Computed values

| Formula | Case | Functional | Remark | Bader charge of Mo (ground state) [e] | Bader charge of Mo (with the core hole, counting its charge) [e] |
|---|---|---|---|---|---|
| bare Mo(110) | surface Mo atom (bonded to H and 10 Mo; level with the adsorbate-free surface's top heavy atom; one of 2 alike) beside reacted H2 (split into 2 × H (on Mo)), coverage 0.89 per nm² | r²SCAN on r²SCAN+rVV10 geometries | other products may be lower | 0.10 | -0.34 |